Computed values

r2SCAN gives a Ti dopant on a Ga site neighboring a N dopant on an O site (Ti_Ga–N_O) in monoclinic Ga₂O₃ (charge 0, on the O site with 3 Ga at 1.84 to 1.94 Å and the Ga site with 6 O at 1.94 to 2.07 Å, atom: N with 1 Ti at 1.80 Å and 2 Ga at 1.85 Å, part of the defect) a QTAIM atomic charge of N in the ground state of -1.47 e.
HSE06 on r²SCAN geometries gives an O atom (bonded to 4 In at 2.10 to 2.35 Å) in amorphous InZnO_x (In/Zn = 5/1) (quenched, defect-free, sample ID 6) (remark: such values missed their lab check; a learned potential made the glass) a ¹⁷O NMR quadrupolar coupling parameter C_Q of 1.59 MHz.
HSE06 + one-dimensional multiphonon theory predicts that a Se dopant on an O site (Se_O) in bixbyite In₂O₃ [Ia3̄, cubic] (total magnetization (μB): 1 for q = +5, 0 for q = +4) (remark: it has rearranged away from the named sites; one charge is never the lowest (negative U); an unsure charge correction; from an extrapolated curve; other routes probably dominate; such values missed their lab check badly, and real capture can be far faster) has an electron capture cross-section σn at 300 K via direct multiphonon emission, defect charge q = +5 before capture of 3.5e-21 cm², an electron capture cross-section σn at 150 K via direct multiphonon emission, defect charge q = +5 before capture of 1.8e-22 cm², an electron capture cross-section σn at 450 K via direct multiphonon emission, defect charge q = +5 before capture of 4.7e-20 cm², an electron capture coefficient Cn at 300 K by direct multiphonon capture, initial charge state +5 of 8.7e-14 cm³/s and an apparent activation energy for thermally activated electron capture, from σn(T) near 300 K, capture at charge +5 of 0.15 eV.
r²SCAN on HSE06 geometries gives Al on La's site next to F on O's site in hexagonal La2O3 [P-3m1] (charge 0, spin 1/2, on the O site with 6 La at a mean 2.73 Å, about C1 symmetry, nucleus: La with 7 O at 2.33 to 2.87 Å, 3.7 Å from the atom with the most spin) (remark: the cell is far too small for this state) a net spin within the atom's Voronoi cell of 0.104 electrons.
DD-PBE0 on HSE06 geometries gives Zr on Y's site next to a vacancy of Y in cubic Y2O3 [Ia-3] (charge -1, spin 1/2, on the Y site with 6 O at a mean 2.28 Å and the Y site with 6 O at a mean 2.28 Å, about C1 symmetry, nucleus: Y with 6 O at 2.11 to 2.40 Å, 2.4 Å from the atom with the most spin) (remark: this charge is never the stable one; the isotropic part lacks core polarization) a ⁸⁹Y isotropic hyperfine coupling constant of 5.14 MHz and a ⁸⁹Y uniaxial hyperfine constant (A∥ − a_iso)/2 of -0.70 MHz.
r²SCAN+rVV10 with HSE06 band edges predicts that K on Zn's site in ZnTe [F-43m] (with the pure elements as reservoirs) (remark: not converged with the cell's size; not checked against measurements) has a formation energy (EF = Eg/2) of 0.62 eV and a stable charge state q at midgap EF of -1 e.
PBEsol predicts that the band of the bend of CH bonded to two C (mixed with the C-C stretch of CH bonded to two C; the 2nd highest in wavenumber of 9 such; one mode per cell) at the reacting site after the step N-H* + SiPh(OMe)3 → N-SiPh(OMe)2* + MeOH on β-Si₃N₄(0001) with 6.0 NH₂/nm² and 6.0 NH/nm² (1.5 nm² per periodic cell) (remark: not checked against measurements; the product may have lower forms; rough, from few k-points) has an IIR per cell (in-plane, x + y) of 8.2 km/mol.
r²SCAN molecular dynamics predicts that the recoil ejection of H from the surface of HCl-treated Si(111) (starting termination of one H per top Si, uptake of 5.2 HCl per nm²) (single trajectory, H bonded to 1 surface Si atom and 2.27 Å lower than the highest atom, given 4.203 eV of kinetic energy along the outward normal, 1.15 nm² supercell, T = 0 K) has an increase in potential energy at t = 39.58 fs of 3.78 eV and an increase in potential energy at t = 48.86 fs of 3.73 eV.
HSE06 ΔSCF on r²SCAN geometries gives an O atom (of a hydroxyl; neighbours Zn at 1.94 Å (which has 4 O), Zn at 1.99 Å (5 O), Zn at 2.07 Å (5 O); H at 0.991 Å; 0.99 Å from the defect) at interstitial H (charge +1; as a hydroxyl; nearest metals Zn at 2.3 Å, Zn at 2.4 Å, Zn at 2.5 Å, Ga at 2.8 Å and Zn at 2.8 Å) in amorphous oxide with a metal composition of In:Ga:Zn = 1:3:6 (remark: a learned potential made the glass; without the cell's charged background, about 0.2 eV higher per unit of positive charge) an O 1s chemical shift in binding energy, referenced to the average of all O sites in the defect-free film of 1.65 eV.
HSE06 gives N on O's site next to Sc on Mg's site in MgO [Fm-3m] (in its lowest form at each charge) (remark: not checked against measurements) a (+1/0) level relative to the valence band maximum of 1.51 eV, a shift per unit pressure of the (+1/0) defect level measured from the valence band edge, ET − EV of -4 meV/GPa and a pressure coefficient of the (+1/0) transition level relative to the conduction band, as depth below the CBM of 68 meV/GPa.
rev-vdW-DF2 predicts that the reaction Al(CH3)2Cl* → Al(CH3)Cl* + CH3* on Al-terminated γ-TiAl(110) precovered with 4.4 N(CH3)2 per nm² (1.37 nm² cell) has an aluminum-carbon distance in the activated complex (bond being broken) of 2.60 angstrom, a magnitude of the imaginary vibrational wavenumber at the saddle point, slab kept rigid of 63 cm⁻¹, a Bader charge on the adsorbate in the transition state (net) of -1.25 e and a ZPVE correction to the forward barrier height of 0.04 eV.
harmonic transition-state theory on r²SCAN+rVV10//rev-vdW-DF2 gives the reaction Al(C2H5)* + H* → Al* + C2H6* on Al/Cu-terminated η2-CuAl(001) (axes b < c < a) (remark: the same calculation in rev-vdW-DF2 missed its lab check on barriers) a log10(k_rev/s⁻¹) at 300 °C, per site at unit coverages of 0.9.
RPBE on r²SCAN+rVV10 geometries predicts that an MFM capacitor at V = 0 (film: Pca21 ZrO₂ (111), both electrodes: Ru (0001)) (6 cation planes thick, hcp Ru strained to fit the film, abrupt single-domain model, polarization counted from cubic fluorite, with 1/2 F added for each outermost cation at its top interface, polarized toward the top interface) (remark: not checked against measurements; rough, as the potential in the film isn't linear; the film became distorted at an interface) has a top-interface CBO shift from the stoichiometric-interface value of 0.09 eV.
rev-vdW-DF2//r²SCAN+rVV10 predicts that the reaction Sn* + 4 F* + 2 NH3(g) → Sn vacancy + SnF2(NH2)2(g) + 2 HF(g) at a top Sn atom (originally bonded to 6 F) on SnF₄(001) surface (1.65 nm² slab cell) (remark: r2SCAN+rVV10 missed its lab check on which materials etch) has an energy of the overall reaction per atom removed of 3.97 eV.
HSE06 predicts that a La dopant on a Zr site neighboring a Cl dopant on an O site (La_Zr–Cl_O) in baddeleyite (ZrO₂) (ground-state structure at each charge state q) (remark: not checked against measurements) has a change in defect formation energy at -1.5% volumetric strain under hydrostatic deformation, charge state 0 of 286 meV, a change in defect formation energy at +1.5% volumetric strain under hydrostatic deformation, charge state 0 of -328 meV, a ΔE_form (-2% biaxial strain, (001) plane, q = 0) of 995 meV, a ΔE_form (+2% biaxial strain, (001) plane, q = 0) of -894 meV, a formation energy relative to the unstrained crystal at -1% strain under [100] uniaxial stress, defect charge 0 of 67 meV and a formation energy relative to the unstrained crystal at +1% strain under [100] uniaxial stress, defect charge 0 of -83 meV.
rev-vdW-DF2 predicts that solid Os(tfac)2(CO)2 (molecular crystal, space group P-1, 2 formula units per primitive cell, hypothetical packing copied from the Ru analogue, an ordered model of a disordered crystal) has a lowest optical phonon frequency ω_opt(Γ) of 13 cm⁻¹.
r²SCAN+rVV10 gives the ligand transfer F* + SiBr4 → Br* + SiFBr3, which hands Br to a top Hf atom (originally bonded to 5 F and 3 O) on fluorinated monoclinic HfO2(-111), with 18.3 F per nm² (1.31 nm² cell) (remark: the product has a lower form; the starting site has a lower form; the surface is metastable, as it has a lower form) a d_Br-Hf (new bond, product) of 2.57 angstrom.
r²SCAN+rVV10 gives the band of the O-H stretch of weakly hydrogen-bonded OH bonded to Si (the higher in wavenumber of 2 such; one mode per cell) at the reacting site before the step In-O-H* + HfCl4 → In-O-HfCl3* + HCl (earlier: InMe3 binds at O-H and loses Me as CH4, then H2O replaces the grafted group's Me with OH, releasing CH4 (twice)) on SiO₂(101) (α-cristobalite, 4.9 single silanols/nm²) (1.6 nm² per periodic cell) (remark: such values missed their lab check in r2SCAN+rVV10; rough for a hydrogen-bonded group) a band position with Morse anharmonic correction of 3578 cm⁻¹.
r2SCAN predicts that interstitial O near the interfaces of SiO₂ on 4H-SiC(0001) and (000-1) (2.2 Å into the 4H-SiC from interface 2, the C face, (000-1), of 4H-SiC against SiO2, bonded to 3 Si at charge +2, bonded to 1 C + 2 Si at charge -2, Fermi level at the VBM of 4H-SiC, against O2 molecules) (remark: one site in one model; not checked against measurements) has an E_form(q = 0) of -0.36 eV.
DD-PBE0 on HSE06 geometries predicts that a C-on-Si antisite neighboring a B dopant on a Si site (C_Si–B_Si) in 3C-SiC (3C polytype, charge 0, spin 1/2, about Cs symmetry, nucleus: Si with 4 C at 1.88 to 1.92 Å, 4.32 Å from the atom with the most spin) (remark: the isotropic part lacks core polarization) has a ²⁹Si Fermi contact term of -11.3 MHz and an anisotropic ²⁹Si hyperfine constant b (A∥ = a + 2b) of -1.93 MHz.
PBE0-D3(BJ)//ωB97X-D3(BJ) gives the formation of CpNiH and Si(CH₂CHCH₂)(CH₃)₃ from CpNi(allyl) and SiH(CH₃)₃ by gas-phase ligand exchange (remark: not checked against measurements) a ΔH_rxn at 298 K of 84.9 kJ mol⁻¹.
DD-PBE0 on HSE06 geometries gives the H interstitial neighboring a missing B atom (Hᵢ–V_B) in BN [F4̄3m, cubic] (spin-3/2 defect with charge +1 in a roughly C_3v configuration) (remark: a state with opposed spins is lower; not HSE06's ground state) a combined contribution of all boron atoms to the net spin magnetisation of -0.03 electrons, a combined contribution of all hydrogen atoms to the net spin magnetisation of 0.08 electrons and a combined contribution of all nitrogen atoms to the net spin magnetisation of 2.94 electrons.
HSE06 on r²SCAN geometries predicts that the P vacancy at the In core of the Lomer dislocation in InP [F4̄3m, cubic] (Burgers vector 1/2⟨110⟩, line along ⟨110⟩, glide plane (001), core structure: 5/7 ring, one defect per 16.7 Å of line) (remark: the same calculation in r2SCAN missed its lab check in Si; includes the potential of a charged line, which depends on the cell; the crystal between the cell's cores is strongly sheared) has a defect–dislocation interaction energy at defect charge q = +1, with attraction counted as positive of 2.05 eV.
binary-encounter-Bethe (BEB) theory on Hartree-Fock orbitals with an ωB97M-V threshold gives gaseous Si(OMe) (name: methoxosilicon) (remark: this method missed its lab check) a maximum total electron-impact ionization cross section of 8.01 Å².
r²SCAN+rVV10//rev-vdW-DF2 gives HCOOH(a) → HCO(a) + OH(a) on Mo(110) precovered with 7.1 × 10¹⁴ CO/cm² (slab cell with a surface area of 1.12 nm²) (remark: not checked against measurements; the layer rearranges into a higher form than its reference, and a lower one may exist) a surface reaction energy ΔE, each adsorbate in its own cell of -1.56 eV.
HSE06-D3(BJ)//r²SCAN+rVV10 gives the reaction Bi(CH3)3(g) → Bi(CH3)2* + CH3* (dissociative adsorption; Bi(CH3)2 goes to the As atom and CH3 to the Ga atom) at two bonded surface atoms (bare Ga and bare As) on clean GaAs(110) (1.35 nm² cell) (remark: not checked against measurements) an adsorption energy before reaction (negative if bound) of -1.18 eV and a reaction energy ΔE, separated reactants → product of -1.96 eV.
DD-RSH-CAM predicts that a Re dopant on a Zn site (Re_Zn) in MgZnO₂ [Pmc2₁, orthorhombic] (alloy with ordered site occupancies) (remark: spin-orbit coupling matters here, and is left out; less sure for a partly filled d or f shell; a charge may not be stable; the host's gap may be too wide) has a (+2/+1) level relative to the valence band maximum of 4.54 eV, a (+2/+1) level's depth below the conduction band minimum of 1.19 eV, a (+1/0) level relative to the valence band maximum of 4.75 eV, a donor ionization energy (+1/0) of 0.99 eV, an acceptor ionization energy (0/-1) of 5.63 eV and a (0/-1) level's depth below the conduction band minimum of 0.10 eV.
r²SCAN with HSE06 band edges gives a Ga dopant on an In site (Ga_In) in InAl₃As₄ [P4̄3m, cubic] (ordered alloy, at the chemical-potential limit that minimizes the defect formation energy, μ_Ga = -0.9 eV and μ_In = -0.78 eV referenced to the elements) (remark: not checked against measurements) an E_f(q = 0, EF = E_VBM) of -0.06 eV and a formation energy (EF = Eg/2) of -0.06 eV.
RPBE//rev-vdW-DF2 predicts that the dissociation of adsorbed Ir(CH₂CHCH₂)(CO)₃ into adsorbed Ir(CH₂CHCH)(CO)₃ and H on NH-precovered Ir(111) (5.6 NH per nm²) (slab cell with a surface area of 1.61 nm²) (remark: the layer has a lower arrangement that the search missed; the barrier may be far too high, as the path may not begin at the reactant's lowest pose; the layer rearranges into a higher form than its reference, and a lower one may exist; the search may have missed a lower arrangement of the layer; the clean surface was searched harder than the layer) has a TS energy shift, covered minus clean surface, gas-referenced of 1.49 eV.
r2SCAN gives Ru diffusion in fcc Cu (bulk) (remark: this method missed its lab check) an activation energy for migration of the Ru–vacancy pair on Cu sites of 1.26 eV.
r²SCAN+rVV10 with HSE06 band edges + a hydrogenic model with r²SCAN's band mass gives a Si dopant on a Sb site (Si_Sb) in GaAlSb₂ [P4̄m2, tetragonal] (ordered alloy, at the chemical-potential limit that minimizes the defect formation energy, μ_Si = 0 eV and μ_Sb = -0.41 eV referenced to the elements) (remark: not checked against measurements) an E_f(q = 0, EF = E_VBM) of 0.91 eV.
HSE06 on r²SCAN+rVV10 geometries predicts that wurtzite AlN carrying Ti on the cation sublattice at 8.33% site occupancy and C on the anion sublattice at 8.33% site occupancy (cell relaxed to zero stress, single Al₄₄Ti₄C₄N₄₄ SQS, lowest-energy polarization inversion path found with no imposed uniformity, 48 f.u.) (remark: not checked against measurements) has a ferroelectric switching barrier of 81.2 meV per formula unit.